Relaxed structures from a DFT study of atomic H adsorbed on Al-terminated θ-CuAl2(001) precovered with 16.4 H per nm²

They can include metastable forms and reference structures, such as a clean host or a free molecule. Learned potentials proposed many of the starting structures, and made any amorphous part.

A slab (Al80Cu30H31), relaxed in rev-vdW-DF2 with the first 60 atoms held:
141
Lattice="13.5152 0 0 0 13.5152 0 0 0 22.5" pbc="T T F"
Al 2.275 0.068 6
Al 5.474 0.428 6
Al 13.447 2.275 6
Al 3.131 2.635 6
Al 7.681 2.771 6
Al 10.88 3.131 6
Al 5.338 4.978 6
Al 8.537 5.338 6
Al 13.087 5.474 6
Al 2.771 5.834 6
Al 10.744 7.681 6
Al 0.428 8.041 6
Al 4.978 8.177 6
Al 8.177 8.537 6
Al 2.635 10.384 6
Al 5.834 10.744 6
Al 10.384 10.88 6
Al 0.068 11.24 6
Al 8.041 13.087 6
Al 11.24 13.447 6
Cu 0 0 7.218
Cu 9.461 1.352 7.218
Cu 5.406 2.703 7.218
Cu 1.352 4.055 7.218
Cu 10.812 5.406 7.218
Cu 6.758 6.758 7.218
Cu 2.703 8.109 7.218
Cu 12.164 9.461 7.218
Cu 8.109 10.812 7.218
Cu 4.055 12.164 7.218
Al 3.987 0.924 8.435
Al 7.186 1.284 8.435
Al 11.736 1.419 8.435
Al 1.419 1.779 8.435
Al 9.393 3.627 8.435
Al 12.591 3.987 8.435
Al 3.627 4.122 8.435
Al 6.826 4.482 8.435
Al 1.284 6.33 8.435
Al 4.482 6.69 8.435
Al 9.033 6.826 8.435
Al 12.232 7.186 8.435
Al 6.69 9.033 8.435
Al 9.889 9.393 8.435
Al 0.924 9.529 8.435
Al 4.122 9.889 8.435
Al 12.096 11.736 8.435
Al 1.779 12.096 8.435
Al 6.33 12.232 8.435
Al 9.529 12.591 8.435
Cu 0 0 9.653
Cu 9.461 1.352 9.653
Cu 5.406 2.703 9.653
Cu 1.352 4.055 9.653
Cu 10.812 5.406 9.653
Cu 6.758 6.758 9.653
Cu 2.703 8.109 9.653
Cu 12.164 9.461 9.653
Cu 8.109 10.812 9.653
Cu 4.055 12.164 9.653
Al 13.138 5.574 10.709
Al 11.19 13.365 10.709
Al 0.044 2.265 10.845
Al 3.098 2.577 10.805
Al 7.691 2.816 10.802
Al 0.441 8.079 10.832
Al 5.805 10.671 10.806
Al 10.387 10.868 10.826
Al 2.255 0.027 10.881
Al 5.429 0.422 10.862
Al 10.721 3.163 10.87
Al 5.33 4.97 10.863
Al 8.552 5.355 10.881
Al 2.769 5.867 10.877
Al 10.756 7.686 10.919
Al 4.959 8.103 10.882
Al 8.115 8.55 10.868
Al 2.643 10.383 10.881
Al 0.012 11.244 10.938
Al 8.008 13.073 10.874
Cu 9.421 1.295 12.114
Cu 5.379 2.684 12.091
Cu 1.369 4.127 12.109
Cu 10.792 5.455 12.086
Cu 6.734 6.632 12.13
Cu 12.159 9.445 12.114
Cu 8.096 10.825 12.114
Cu 3.994 12.169 12.141
Cu 13.499 13.497 12.07
Cu 2.744 8.121 12.158
Al 11.689 1.446 12.885
Al 12.617 3.985 12.881
Al 7.105 1.326 13.076
Al 3.688 4.106 13.065
H 7.423 7.689 13.103
Al 9.833 9.427 13.088
Al 0.954 9.452 13.138
Al 6.198 12.146 13.113
Al 4.104 0.893 13.394
Al 6.62 4.455 13.406
Al 1.57 6.303 13.427
Al 8.929 6.535 13.437
Al 3.91 10.01 13.429
Al 1.828 12.408 13.421
Al 9.329 12.637 13.361
H 13.016 0.361 13.538
H 2.425 1.352 13.53
H 8.311 4.034 13.54
H 11.315 5.079 13.545
H 13.357 6.476 13.527
Al 4.651 7.041 13.476
H 5.506 9.285 13.489
H 11.032 12.42 13.567
H 3.971 5.508 13.902
Al 12.479 7.837 13.927
H 12.152 2.716 13.967
H 9.518 8.069 13.983
H 1.343 10.828 13.971
Al 11.832 11.004 13.964
H 6.739 13.476 14.01
Al 9.118 2.669 14.129
Al 1.679 2.758 14.126
Al 7.002 9.812 14.081
H 10.338 10.283 14.54
H 7.601 1.995 14.622
H 3.215 3.39 14.6
H 0.439 8.594 14.563
H 6.211 11.285 14.62
H 4.602 0.817 14.915
H 6.108 4.546 14.921
H 8.727 5.959 14.912
H 8.883 12.787 14.899
H 1.922 12.974 14.914
H 1.878 6.038 14.978
H 4.904 7.492 14.987
H 3.531 10.165 14.975
H 11.572 7.604 15.211
H 12.74 11.217 15.25
H 0.782 2.506 15.408
H 10.011 2.94 15.411
H 7.577 9.119 15.386

A slab (Al80Cu30H31), relaxed in rev-vdW-DF2 with the first 60 atoms held:
141
Lattice="13.5152 0 0 0 13.5152 0 0 0 22.5" pbc="T T F"
Al 2.275 0.068 6
Al 5.474 0.428 6
Al 13.447 2.275 6
Al 3.131 2.635 6
Al 7.681 2.771 6
Al 10.88 3.131 6
Al 5.338 4.978 6
Al 8.537 5.338 6
Al 13.087 5.474 6
Al 2.771 5.834 6
Al 10.744 7.681 6
Al 0.428 8.041 6
Al 4.978 8.177 6
Al 8.177 8.537 6
Al 2.635 10.384 6
Al 5.834 10.744 6
Al 10.384 10.88 6
Al 0.068 11.24 6
Al 8.041 13.087 6
Al 11.24 13.447 6
Cu 0 0 7.218
Cu 9.461 1.352 7.218
Cu 5.406 2.703 7.218
Cu 1.352 4.055 7.218
Cu 10.812 5.406 7.218
Cu 6.758 6.758 7.218
Cu 2.703 8.109 7.218
Cu 12.164 9.461 7.218
Cu 8.109 10.812 7.218
Cu 4.055 12.164 7.218
Al 3.987 0.924 8.435
Al 7.186 1.284 8.435
Al 11.736 1.419 8.435
Al 1.419 1.779 8.435
Al 9.393 3.627 8.435
Al 12.591 3.987 8.435
Al 3.627 4.122 8.435
Al 6.826 4.482 8.435
Al 1.284 6.33 8.435
Al 4.482 6.69 8.435
Al 9.033 6.826 8.435
Al 12.232 7.186 8.435
Al 6.69 9.033 8.435
Al 9.889 9.393 8.435
Al 0.924 9.529 8.435
Al 4.122 9.889 8.435
Al 12.096 11.736 8.435
Al 1.779 12.096 8.435
Al 6.33 12.232 8.435
Al 9.529 12.591 8.435
Cu 0 0 9.653
Cu 9.461 1.352 9.653
Cu 5.406 2.703 9.653
Cu 1.352 4.055 9.653
Cu 10.812 5.406 9.653
Cu 6.758 6.758 9.653
Cu 2.703 8.109 9.653
Cu 12.164 9.461 9.653
Cu 8.109 10.812 9.653
Cu 4.055 12.164 9.653
Al 11.192 13.369 10.692
Al 2.301 0.145 10.775
Al 13.474 2.298 10.832
Al 3.108 2.632 10.816
Al 7.689 2.803 10.802
Al 13.099 5.566 10.832
Al 2.592 10.346 10.773
Al 5.824 10.654 10.766
Al 10.365 10.887 10.831
Al 13.497 11.242 10.817
Al 5.44 0.43 10.871
Al 5.344 4.949 10.874
Al 8.572 5.353 10.867
Al 2.781 5.845 10.881
Al 10.744 7.66 10.894
Al 0.454 8.109 10.912
Al 4.969 8.087 10.896
Al 8.077 8.534 10.871
Al 8.013 13.074 10.887
Al 10.698 3.2 10.971
Cu 9.445 1.27 12.122
Cu 5.369 2.664 12.114
Cu 1.332 4.097 12.109
Cu 10.81 5.453 12.114
Cu 6.74 6.591 12.135
Cu 12.083 9.473 12.057
Cu 8.091 10.823 12.12
Cu 4.013 12.187 12.096
Cu 0.01 13.477 12.062
Cu 2.732 8.098 12.159
Al 1.708 11.863 12.806
Al 11.724 1.426 12.885
Al 9.778 9.318 13.012
Al 4.239 9.948 13.044
Al 7.142 1.363 13.121
Al 12.61 4.013 13.083
Al 3.641 4.069 13.081
H 7.405 7.629 13.116
Al 6.227 12.207 13.07
Al 9.418 12.608 13.344
Al 4.037 0.857 13.374
Al 6.567 4.432 13.434
Al 1.44 6.291 13.356
Al 4.639 6.936 13.442
H 12.879 9.55 13.426
H 13.032 0.342 13.534
H 8.272 4.089 13.452
Al 8.925 6.441 13.465
H 2.346 1.228 13.619
H 13.405 7.02 13.601
H 11.1 12.165 13.56
H 5.628 9.233 13.734
H 12.132 2.62 14.019
Al 9.187 2.794 14.026
H 4.016 5.419 13.955
H 9.44 8.014 13.978
H 6.749 13.509 14.032
Al 1.642 2.69 14.111
Al 11.917 6.371 14.08
H 1.331 10.81 14.065
Al 1.98 9.176 14.217
Al 7.104 9.957 14.184
Al 11.814 10.777 14.212
H 7.694 2.07 14.616
H 3.179 3.314 14.597
H 12.675 4.882 14.614
H 3.48 9.968 14.629
H 10.354 10.005 14.573
H 6.215 11.385 14.627
H 4.523 0.7 14.898
H 1.863 5.939 14.867
H 4.708 7.495 14.944
H 8.957 12.687 14.887
H 6.138 4.526 14.972
H 8.663 5.923 14.956
H 10.062 3.138 15.305
H 11.408 7.193 15.342
H 0.756 2.471 15.41
H 1.222 8.657 15.511
H 7.679 9.303 15.509
H 12.65 11.174 15.496

A slab (Al80Cu30H31), relaxed in rev-vdW-DF2 with the first 60 atoms held:
141
Lattice="13.5152 0 0 0 13.5152 0 0 0 22.5" pbc="T T F"
Al 2.275 0.068 6
Al 5.474 0.428 6
Al 13.447 2.275 6
Al 3.131 2.635 6
Al 7.681 2.771 6
Al 10.88 3.131 6
Al 5.338 4.978 6
Al 8.537 5.338 6
Al 13.087 5.474 6
Al 2.771 5.834 6
Al 10.744 7.681 6
Al 0.428 8.041 6
Al 4.978 8.177 6
Al 8.177 8.537 6
Al 2.635 10.384 6
Al 5.834 10.744 6
Al 10.384 10.88 6
Al 0.068 11.24 6
Al 8.041 13.087 6
Al 11.24 13.447 6
Cu 0 0 7.218
Cu 9.461 1.352 7.218
Cu 5.406 2.703 7.218
Cu 1.352 4.055 7.218
Cu 10.812 5.406 7.218
Cu 6.758 6.758 7.218
Cu 2.703 8.109 7.218
Cu 12.164 9.461 7.218
Cu 8.109 10.812 7.218
Cu 4.055 12.164 7.218
Al 3.987 0.924 8.435
Al 7.186 1.284 8.435
Al 11.736 1.419 8.435
Al 1.419 1.779 8.435
Al 9.393 3.627 8.435
Al 12.591 3.987 8.435
Al 3.627 4.122 8.435
Al 6.826 4.482 8.435
Al 1.284 6.33 8.435
Al 4.482 6.69 8.435
Al 9.033 6.826 8.435
Al 12.232 7.186 8.435
Al 6.69 9.033 8.435
Al 9.889 9.393 8.435
Al 0.924 9.529 8.435
Al 4.122 9.889 8.435
Al 12.096 11.736 8.435
Al 1.779 12.096 8.435
Al 6.33 12.232 8.435
Al 9.529 12.591 8.435
Cu 0 0 9.653
Cu 9.461 1.352 9.653
Cu 5.406 2.703 9.653
Cu 1.352 4.055 9.653
Cu 10.812 5.406 9.653
Cu 6.758 6.758 9.653
Cu 2.703 8.109 9.653
Cu 12.164 9.461 9.653
Cu 8.109 10.812 9.653
Cu 4.055 12.164 9.653
Al 2.315 0.153 10.749
Al 11.19 13.363 10.71
Al 13.479 2.338 10.844
Al 3.108 2.653 10.834
Al 7.701 2.818 10.806
Al 5.816 10.66 10.803
Al 10.396 10.861 10.824
Al 5.442 0.426 10.869
Al 10.765 3.185 10.882
Al 5.324 4.962 10.87
Al 8.562 5.376 10.865
Al 13.101 5.49 10.87
Al 2.734 5.862 10.903
Al 10.725 7.688 10.892
Al 0.444 8.055 10.871
Al 4.954 8.087 10.889
Al 8.103 8.55 10.875
Al 2.648 10.339 10.858
Al 13.475 11.223 10.912
Al 8.027 13.081 10.887
Cu 0.017 0.021 12.04
Cu 9.469 1.299 12.106
Cu 5.381 2.667 12.108
Cu 10.821 5.509 12.126
Cu 6.735 6.613 12.128
Cu 12.166 9.404 12.132
Cu 8.115 10.834 12.111
Cu 4.042 12.149 12.1
Cu 1.332 4.104 12.152
Cu 2.744 8.116 12.17
Al 1.73 11.989 12.833
Al 11.767 1.526 12.851
H 10.71 4.134 12.937
Al 7.149 1.345 13.1
Al 3.668 4.043 13.123
H 7.403 7.668 13.108
Al 9.832 9.441 13.091
Al 6.232 12.163 13.103
Al 9.425 12.634 13.349
Al 4.076 0.827 13.381
Al 12.655 4.286 13.405
Al 6.604 4.443 13.42
Al 0.859 9.23 13.403
Al 3.923 9.988 13.422
H 13.04 0.388 13.507
H 8.294 4.047 13.509
Al 1.647 6.286 13.5
Al 8.921 6.504 13.47
H 0.039 6.803 13.504
Al 4.654 7.025 13.476
Al 11.935 7.268 13.496
H 5.528 9.284 13.483
H 2.392 1.195 13.607
H 11.1 12.293 13.557
H 4.025 5.459 13.905
H 12.158 2.684 13.982
H 9.461 8.077 13.955
H 1.354 10.862 14
H 6.752 13.491 14.014
Al 1.65 2.643 14.099
Al 9.185 2.73 14.088
Al 7.013 9.825 14.081
Al 11.868 10.867 14.075
H 7.663 2.023 14.61
H 3.184 3.286 14.619
H 10.338 10.214 14.585
H 6.221 11.299 14.608
H 4.569 0.699 14.902
H 6.133 4.534 14.946
H 12.693 4.926 14.872
H 8.693 5.951 14.949
H 0.67 8.703 14.906
H 8.932 12.789 14.872
H 1.983 5.971 15.03
H 4.912 7.485 14.983
H 11.516 7.566 15.008
H 3.562 10.169 14.967
H 0.752 2.372 15.378
H 10.036 2.975 15.401
H 7.583 9.136 15.39
H 12.729 11.217 15.359

A slab (Al80Cu30H31), relaxed in rev-vdW-DF2 with the first 60 atoms held:
141
Lattice="13.5152 0 0 0 13.5152 0 0 0 22.5" pbc="T T F"
Al 2.275 0.068 6
Al 5.474 0.428 6
Al 13.447 2.275 6
Al 3.131 2.635 6
Al 7.681 2.771 6
Al 10.88 3.131 6
Al 5.338 4.978 6
Al 8.537 5.338 6
Al 13.087 5.474 6
Al 2.771 5.834 6
Al 10.744 7.681 6
Al 0.428 8.041 6
Al 4.978 8.177 6
Al 8.177 8.537 6
Al 2.635 10.384 6
Al 5.834 10.744 6
Al 10.384 10.88 6
Al 0.068 11.24 6
Al 8.041 13.087 6
Al 11.24 13.447 6
Cu 0 0 7.218
Cu 9.461 1.352 7.218
Cu 5.406 2.703 7.218
Cu 1.352 4.055 7.218
Cu 10.812 5.406 7.218
Cu 6.758 6.758 7.218
Cu 2.703 8.109 7.218
Cu 12.164 9.461 7.218
Cu 8.109 10.812 7.218
Cu 4.055 12.164 7.218
Al 3.987 0.924 8.435
Al 7.186 1.284 8.435
Al 11.736 1.419 8.435
Al 1.419 1.779 8.435
Al 9.393 3.627 8.435
Al 12.591 3.987 8.435
Al 3.627 4.122 8.435
Al 6.826 4.482 8.435
Al 1.284 6.33 8.435
Al 4.482 6.69 8.435
Al 9.033 6.826 8.435
Al 12.232 7.186 8.435
Al 6.69 9.033 8.435
Al 9.889 9.393 8.435
Al 0.924 9.529 8.435
Al 4.122 9.889 8.435
Al 12.096 11.736 8.435
Al 1.779 12.096 8.435
Al 6.33 12.232 8.435
Al 9.529 12.591 8.435
Cu 0 0 9.653
Cu 9.461 1.352 9.653
Cu 5.406 2.703 9.653
Cu 1.352 4.055 9.653
Cu 10.812 5.406 9.653
Cu 6.758 6.758 9.653
Cu 2.703 8.109 9.653
Cu 12.164 9.461 9.653
Cu 8.109 10.812 9.653
Cu 4.055 12.164 9.653
Al 5.005 8.234 10.738
Al 2.304 0.147 10.773
Al 13.449 2.292 10.809
Al 3.107 2.622 10.831
Al 7.694 2.779 10.817
Al 13.09 5.536 10.835
Al 8.123 8.526 10.829
Al 2.587 10.348 10.779
Al 5.838 10.726 10.804
Al 10.385 10.953 10.813
Al 13.493 11.251 10.809
Al 11.237 13.493 10.825
Al 5.439 0.417 10.883
Al 5.373 4.921 10.87
Al 8.572 5.331 10.85
Al 2.747 5.817 10.86
Al 10.777 7.635 10.912
Al 0.422 8.086 10.888
Al 8.021 13.071 10.891
Al 10.744 3.136 10.967
Cu 12.081 9.488 12.05
Cu 9.474 1.245 12.149
Cu 5.369 2.641 12.132
Cu 1.313 4.051 12.116
Cu 10.794 5.4 12.108
Cu 6.775 6.604 12.115
Cu 2.654 8.103 12.127
Cu 8.073 10.791 12.112
Cu 4.02 12.152 12.113
Cu 13.502 13.511 12.055
Al 1.708 11.905 12.792
Al 4.461 6.636 12.857
Al 12.559 3.876 13.032
Al 9.782 9.3 12.98
Al 4.215 9.856 13.05
Al 7.161 1.344 13.138
Al 3.62 4.016 13.125
Al 6.213 12.151 13.132
H 7.397 7.594 13.177
Al 1.369 6.269 13.333
Al 4.046 0.821 13.389
H 8.257 4.097 13.419
Al 6.562 4.422 13.441
H 12.877 9.565 13.422
Al 9.345 12.551 13.372
Al 11.608 0.99 13.509
Al 8.932 6.432 13.464
H 11.053 12.108 13.514
H 13.296 0.231 13.585
H 2.363 1.209 13.646
H 13.331 6.967 13.613
H 5.535 9.09 13.831
H 12.187 2.538 13.961
Al 9.202 2.829 13.996
H 4.057 5.46 14.014
H 9.479 7.992 13.958
H 6.757 13.479 14.046
Al 1.61 2.654 14.122
Al 11.891 6.229 14.116
Al 1.851 9.214 14.136
Al 7.067 9.816 14.124
H 1.301 10.882 14.064
Al 11.782 10.752 14.232
H 7.716 2.084 14.617
H 3.146 3.319 14.64
H 12.679 4.763 14.579
H 3.397 9.897 14.612
H 10.333 9.966 14.572
H 6.206 11.268 14.633
H 1.847 5.949 14.837
H 4.541 0.678 14.911
H 8.656 5.905 14.949
H 8.879 12.558 14.909
H 11.236 0.528 15
H 6.153 4.538 14.981
H 10.094 3.251 15.241
H 0.752 2.425 15.438
H 11.366 7.025 15.387
H 1.083 8.679 15.418
H 7.658 9.193 15.46
H 12.626 11.174 15.5

A slab (Al80Cu30H30), relaxed in rev-vdW-DF2 with the first 60 atoms held:
140
Lattice="13.5152 0 0 0 13.5152 0 0 0 22.5" pbc="T T F"
Al 2.275 0.068 6
Al 5.474 0.428 6
Al 13.447 2.275 6
Al 3.131 2.635 6
Al 7.681 2.771 6
Al 10.88 3.131 6
Al 5.338 4.978 6
Al 8.537 5.338 6
Al 13.087 5.474 6
Al 2.771 5.834 6
Al 10.744 7.681 6
Al 0.428 8.041 6
Al 4.978 8.177 6
Al 8.177 8.537 6
Al 2.635 10.384 6
Al 5.834 10.744 6
Al 10.384 10.88 6
Al 0.068 11.24 6
Al 8.041 13.087 6
Al 11.24 13.447 6
Cu 0 0 7.218
Cu 9.461 1.352 7.218
Cu 5.406 2.703 7.218
Cu 1.352 4.055 7.218
Cu 10.812 5.406 7.218
Cu 6.758 6.758 7.218
Cu 2.703 8.109 7.218
Cu 12.164 9.461 7.218
Cu 8.109 10.812 7.218
Cu 4.055 12.164 7.218
Al 3.987 0.924 8.435
Al 7.186 1.284 8.435
Al 11.736 1.419 8.435
Al 1.419 1.779 8.435
Al 9.393 3.627 8.435
Al 12.591 3.987 8.435
Al 3.627 4.122 8.435
Al 6.826 4.482 8.435
Al 1.284 6.33 8.435
Al 4.482 6.69 8.435
Al 9.033 6.826 8.435
Al 12.232 7.186 8.435
Al 6.69 9.033 8.435
Al 9.889 9.393 8.435
Al 0.924 9.529 8.435
Al 4.122 9.889 8.435
Al 12.096 11.736 8.435
Al 1.779 12.096 8.435
Al 6.33 12.232 8.435
Al 9.529 12.591 8.435
Cu 0 0 9.653
Cu 9.461 1.352 9.653
Cu 5.406 2.703 9.653
Cu 1.352 4.055 9.653
Cu 10.812 5.406 9.653
Cu 6.758 6.758 9.653
Cu 2.703 8.109 9.653
Cu 12.164 9.461 9.653
Cu 8.109 10.812 9.653
Cu 4.055 12.164 9.653
Al 11.196 13.361 10.698
Al 2.305 0.142 10.771
Al 13.477 2.307 10.829
Al 3.11 2.633 10.819
Al 7.693 2.803 10.804
Al 13.107 5.585 10.828
Al 2.576 10.361 10.766
Al 5.834 10.66 10.766
Al 10.361 10.863 10.809
Al 5.454 0.428 10.868
Al 5.35 4.951 10.872
Al 8.577 5.357 10.869
Al 2.782 5.85 10.881
Al 10.746 7.677 10.881
Al 4.975 8.089 10.894
Al 8.084 8.543 10.901
Al 13.437 11.229 10.918
Al 8.034 13.064 10.903
Al 10.699 3.21 10.975
Al 0.462 8.146 10.951
Cu 9.461 1.27 12.122
Cu 5.383 2.668 12.115
Cu 1.341 4.104 12.111
Cu 10.819 5.473 12.111
Cu 6.75 6.598 12.136
Cu 12.091 9.454 12.072
Cu 8.137 10.811 12.131
Cu 4.034 12.188 12.095
Cu 0.03 13.499 12.066
Cu 2.748 8.1 12.16
Al 1.727 11.876 12.819
Al 11.74 1.442 12.886
H 7.47 7.692 13.021
Al 4.245 9.953 13.044
Al 7.153 1.359 13.121
Al 12.62 4.043 13.093
Al 3.657 4.07 13.083
Al 9.866 9.361 13.115
Al 6.253 12.199 13.072
Al 4.046 0.856 13.374
Al 6.579 4.449 13.443
Al 1.465 6.289 13.371
Al 9.453 12.602 13.373
H 13.059 0.376 13.539
H 8.28 4.091 13.466
Al 8.941 6.449 13.468
Al 4.659 6.946 13.452
H 2.359 1.243 13.615
H 13.44 7.044 13.604
H 11.119 12.235 13.641
H 5.635 9.23 13.72
H 4.016 5.432 13.947
H 6.736 0 14.033
H 12.139 2.645 14.016
Al 9.196 2.791 14.028
H 9.455 8.024 13.998
Al 1.651 2.702 14.117
Al 11.936 6.425 14.059
H 1.357 10.827 14.081
Al 11.884 10.767 14.092
Al 1.978 9.187 14.207
Al 7.118 9.94 14.178
H 7.704 2.067 14.614
H 3.19 3.325 14.601
H 12.681 4.918 14.608
H 3.488 9.96 14.63
H 10.315 10.173 14.614
H 6.238 11.373 14.625
H 4.527 0.701 14.899
H 1.873 5.929 14.884
H 8.905 12.742 14.88
H 6.133 4.515 14.978
H 8.642 5.943 14.956
H 4.725 7.498 14.956
H 10.073 3.137 15.305
H 11.422 7.21 15.342
H 0.769 2.475 15.418
H 12.741 11.037 15.401
H 1.213 8.648 15.488
H 7.666 9.262 15.502
